Q: What does WC give for Cd5STe3Se (P1) (remark: doubtful: it includes the strain energy of another functional's geometry)?
A: The Cd5STe4–Cd5SSe4 mixing energy (I-4 endmembers as reference) is 3.797 meV/atom.